When a Ga atom (bonded to 4 O; 3.86 Å from the defect) at interstitial H (charge -1; as H on metal; nearest metals Ga at 1.8 Å, Zn at 1.9 Å, In at 2.0 Å, Ga at 3.3 Å and Zn at 3.7 Å) in amorphous In-Ga-Zn-O (In:Ga:Zn = 2:2:1) is calculated with LAK on r²SCAN geometries (remark: such values missed their lab check; a learned potential made the glass; usually not the lowest form at this charge), the ⁷¹Ga quadrupole coupling constant (C_Q) is 18.3 MHz.
When a Ga atom (bonded to 4 O at 1.84 to 1.91 Å) in low-density a-InGaZnO4 model with ρ = 4.75 g·cm⁻³ (undefected host, quenched structure no. 3) is calculated with r2SCAN (remark: such values missed their lab check; a learned potential made the glass), the ⁷¹Ga quadrupole coupling constant (C_Q) is 21.0 MHz and the EFG asymmetry parameter η is 0.36.
We ran r2SCAN on a Ga atom (bonded to 4 O; 1.82 Å from the defect) at an O vacancy (charge +2; the missing O was bonded to 2 Ga and 1 Zn; nearest metals Ga at 1.8 Å, Zn at 2.0 Å, Ga at 2.7 Å, Zn at 3.0 Å and Zn at 3.5 Å) in amorphous In-Ga-Zn-O (In:Ga:Zn = 1:3:6) (remark: such values missed their lab check; a learned potential made the glass; includes a lasting rearrangement of the glass) and found that its ⁷¹Ga quadrupole coupling constant (C_Q) is -22.2 MHz and its EFG asymmetry parameter η is 0.12.
When a Ga atom (bonded to 5 O; to 4 O without the defect; 2.51 Å from the defect) at interstitial H (charge -1; as a hydroxyl; nearest metals Ga at 2.5 Å, In at 2.7 Å, Ga at 2.8 Å, In at 3.0 Å and Zn at 3.1 Å) in amorphous In-Ga-Zn-O (In:Ga:Zn = 1:1:2) is calculated with HSE06 on r²SCAN geometries (remark: such values missed their lab check; a learned potential made the glass; the structure isn't a minimum in HSE06; metals trap two of the electrons, and in HSE06 such forms are almost never as stable as charge +1; includes a lasting rearrangement of the glass), the ⁷¹Ga quadrupole coupling constant (C_Q) is -26.6 MHz.
When a Ga atom (bonded to 4 O; to 5 O without the defect; 2.62 Å from the defect) at an O vacancy (charge 0; the missing O was bonded to 3 Ga; nearest metals Ga at 1.5 Å, Ga at 1.7 Å, Ga at 2.6 Å, Ga at 3.4 Å and Zn at 3.4 Å) in amorphous In-Ga-Zn-O (In:Ga:Zn = 1:2:1) is calculated with HSE06 on r²SCAN geometries (remark: such values missed their lab check; a learned potential made the glass), the ⁷¹Ga quadrupole coupling constant (C_Q) is -14.4 MHz.
We ran LAK on r²SCAN geometries on a Ga atom (bonded to 4 O; 3.10 Å from the defect) at an O vacancy holding one H (charge +1; as H on metal; the missing O was bonded to 1 In, 1 Ga and 1 Zn; nearest metals Zn at 1.7 Å, Ga at 2.0 Å, In at 2.6 Å, Ga at 3.1 Å and Ga at 3.2 Å) in amorphous In-Ga-Zn-O (In:Ga:Zn = 1:3:2) (remark: such values missed their lab check; a learned potential made the glass) and found that its ⁷¹Ga quadrupole coupling constant (C_Q) is 16.4 MHz.
When a Ga atom (neighbours O at 1.81, 1.86, 1.89, 2.06 and 2.13 Å; nearest metal Ga at 2.78 Å; 2.4 Å from the defect) at interstitial H (charge +1; as a hydroxyl; nearest metals Ga at 2.4 Å, Ga at 2.4 Å, Ga at 2.9 Å, Ga at 3.1 Å and Ga at 3.7 Å) in amorphous Ga-Zn oxide (Ga:Zn = 1:1) is calculated with LAK on r²SCAN geometries (remark: such values missed their lab check; a learned potential made the glass), the ⁷¹Ga quadrupole coupling constant (C_Q) is 21.3 MHz and the EFG asymmetry parameter η is 0.23.
When a Ga atom (bonded to 4 O; 3.85 Å from the defect) at an O vacancy (charge +2; the missing O was bonded to 1 Ga and 2 Zn; nearest metals Zn at 2.3 Å, Zn at 2.6 Å, Zn at 2.7 Å, Zn at 2.7 Å and Ga at 3.1 Å) in amorphous oxide of Ga and Zn in the atomic ratio 1:5 is calculated with HSE06 on r²SCAN geometries (remark: such values missed their lab check; a learned potential made the glass; includes a lasting rearrangement of the glass), the ⁷¹Ga quadrupole coupling constant (C_Q) is 11.5 MHz.
We ran LAK on r²SCAN geometries on a Ga atom (bonded to 5 O; 3.94 Å from the defect) at an O vacancy holding two H (charge +2; as one H on metal and a hydroxyl; the missing O was bonded to 3 Ga; nearest metals Ga at 1.8 Å, Ga at 1.9 Å, Ga at 2.4 Å, Ga at 3.1 Å and Ga at 3.5 Å) in amorphous Ga2O3 (remark: such values missed their lab check; a learned potential made the glass) and found that its ⁷¹Ga quadrupole coupling constant (C_Q) is -12.5 MHz.
When a Ga atom (bonded to 5 O; 3.89 Å from the defect) at an O vacancy holding one H (charge -1; as H on metal; the missing O was bonded to 3 Ga; nearest metals Ga at 1.9 Å, Ga at 1.9 Å, Ga at 2.3 Å, Zn at 3.2 Å and Ga at 3.3 Å) in amorphous oxide of Ga and Zn in the atomic ratio 2:1 is calculated with HSE06 on r²SCAN geometries (remark: such values missed their lab check; a learned potential made the glass; metals trap two of the electrons, and in HSE06 such forms are almost never as stable as charge +1), the ⁷¹Ga quadrupole coupling constant (C_Q) is -18.4 MHz.
When a Ga atom (bonded to 5 O at 1.84 to 2.16 Å) in amorphous In-Ga oxide (In:Ga = 3:1) (defect-free, quenched sample 4) is calculated with HSE06 on r²SCAN geometries (remark: such values missed their lab check; a learned potential made the glass), the ⁷¹Ga quadrupole coupling constant (C_Q) is -22.4 MHz.
When a Ga atom (bonded to 5 O; 3.75 Å from the defect) at interstitial H (charge -1; as a hydroxyl; nearest metals Zn at 2.3 Å, In at 2.5 Å, In at 2.6 Å, In at 2.6 Å and In at 2.8 Å) in amorphous In-Ga-Zn-O (In:Ga:Zn = 4:1:1) is calculated with r2SCAN (remark: such values missed their lab check; a learned potential made the glass; it may ionize in a larger cell; metals trap two of the electrons, and in HSE06 such forms are almost never as stable as charge +1), the ⁷¹Ga quadrupole coupling constant (C_Q) is -20.6 MHz and the EFG asymmetry parameter η is 0.82.
We ran HSE06 on r²SCAN geometries on a Ga atom (bonded to 4 O; 3.75 Å from the defect) at an O vacancy (charge 0; the missing O was bonded to 1 In, 1 Ga and 1 Zn; nearest metals In at 1.9 Å, Zn at 2.0 Å, Ga at 2.0 Å, Zn at 3.2 Å and Zn at 3.3 Å) in amorphous In-Ga-Zn-O (In:Ga:Zn = 1:1:4) (remark: such values missed their lab check; a learned potential made the glass; it may ionize in a larger cell) and found that its ⁷¹Ga quadrupole coupling constant (C_Q) is -15.3 MHz.
We ran HSE06 on r²SCAN geometries on a Ga atom (bonded to 4 O; 3.58 Å from the defect) at interstitial H (charge +1; as a hydroxyl; nearest metals Ga at 2.5 Å, Zn at 2.5 Å, In at 3.0 Å, Ga at 3.4 Å and In at 3.4 Å) in amorphous In-Ga-Zn oxide (In:Ga:Zn = 1:4:1) (remark: such values missed their lab check; a learned potential made the glass) and found that its ⁷¹Ga quadrupole coupling constant (C_Q) is 20.0 MHz.
We ran HSE06 on r²SCAN geometries on a Ga atom (bonded to 5 O and 1 H; to 5 O without the defect; 2.05 Å from the defect) at interstitial H (charge -1; as H on metal; nearest metals Zn at 1.5 Å, Ga at 2.1 Å, In at 2.6 Å, In at 3.2 Å and Ga at 3.5 Å) in amorphous In-Ga-Zn-O (In:Ga:Zn = 2:1:1) (remark: such values missed their lab check; a learned potential made the glass; usually not the lowest form at this charge) and found that its ⁷¹Ga quadrupole coupling constant (C_Q) is 16.6 MHz.
When a Ga atom (neighbours O at 1.86, 1.87, 1.88 and 1.89 Å; nearest metal Ga at 2.91 Å; 2.47 Å from the defect) at interstitial H (charge +1; as a hydroxyl; nearest metals Ga at 2.5 Å, In at 2.6 Å, In at 2.6 Å, In at 2.9 Å and In at 2.9 Å) in amorphous oxide of In and Ga in the atomic ratio 1:2 is calculated with r2SCAN (remark: such values missed their lab check; a learned potential made the glass; includes a lasting rearrangement of the glass), the ⁷¹Ga quadrupole coupling constant (C_Q) is -6.8 MHz and the EFG asymmetry parameter η is 0.54.